Calculated properties

| compound | system | method | remark | result |
|---|---|---|---|---|
| amorphous Si3N4 with 4.3 NH2 and 4.3 NH per nm² | benzaldehyde adsorbed, 1.16 nm² cell | transition-state theory on HSE06-D3(BJ)//r2SCAN+rVV10 | not checked against measurements; one patch of a glass that a learned potential made; the slab has a lower form | Arrhenius Ea for molecular desorption at 250 °C 0.77 eV; decadic logarithm of the molecular desorption rate constant in s⁻¹ at 150 °C 8.0; decadic logarithm of the molecular desorption rate constant in s⁻¹ at 250 °C 9.8; decadic logarithm of the molecular desorption rate constant in s⁻¹ at 350 °C 11.0; decadic logarithm of the molecular desorption rate constant in s⁻¹ at 450 °C 11.8 |
| amorphous SiO2 surface with an OH density of 4.1 nm⁻² | RuO4 adsorbed on a full inhibitor layer of trimethoxy(phenyl)silane (bound by SiPh(OMe)3 + H* → SiC8H11O2* + CH4O; 2.1 per nm²), 1.45 nm² supercell | transition-state theory on HSE06-D3(BJ)//r2SCAN+rVV10 | not checked against measurements; one patch of a glass that a learned potential made; the slab has a lower form; with estimated vibrations | Arrhenius Ea for molecular desorption at 250 °C 0.44 eV; decadic logarithm of the molecular desorption rate constant in s⁻¹ at 150 °C 10.2; decadic logarithm of the molecular desorption rate constant in s⁻¹ at 250 °C 11.2; decadic logarithm of the molecular desorption rate constant in s⁻¹ at 350 °C 11.9 |
| clean (110) facet of Mo | MoCl5 adsorbed on a full inhibitor layer of benzaldehyde (bound by benzaldehyde → C7H5O* + ½ H2; 2.0 per nm²), 1.54 nm² supercell | transition-state theory on r2SCAN+rVV10 | not checked against measurements; with estimated vibrations | Arrhenius Ea for molecular desorption at 400 °C 2.87 eV; log10(A_des / s⁻¹) for molecular desorption at 400 °C 18.1; decadic logarithm of the molecular desorption rate constant in s⁻¹ at 250 °C -9.7; decadic logarithm of the molecular desorption rate constant in s⁻¹ at 400 °C -3.4; decadic logarithm of the molecular desorption rate constant in s⁻¹ at 550 °C 0.4 |
| amorphous Al2O3 surface with an OH density of 7.2 nm⁻² | tricarbonyl(2,3-dimethylbutadiene)ruthenium adsorbed, 1.11 nm² supercell | transition-state theory on rev-vdW-DF2//r2SCAN+rVV10 | not checked against measurements; one patch of a glass that a learned potential made; the slab has a lower form | Arrhenius Ea for molecular desorption at 250 °C 0.74 eV; decadic logarithm of the molecular desorption rate constant in s⁻¹ at 150 °C 9.4; decadic logarithm of the molecular desorption rate constant in s⁻¹ at 250 °C 11.1; decadic logarithm of the molecular desorption rate constant in s⁻¹ at 350 °C 12.2; decadic logarithm of the molecular desorption rate constant in s⁻¹ at 450 °C 13.0 |